First-principles data

| Crystal | Space group | Functional | Volumetric mass density [g/cc] | Mean nearest-neighbor separation [Å] | Lattice parameter a [Å] | Lattice constant b [Å] | c lattice constant [Å] | ⟨d⟩ from the In site to its 12 NNs [Å] |
|---|---|---|---|---|---|---|---|---|
| Ni3AgCuIn3 | Pmm2 | DFT (r2SCAN) | 9.116 | 2.560 | 3.257 | 5.890 | 6.571 | 2.945 |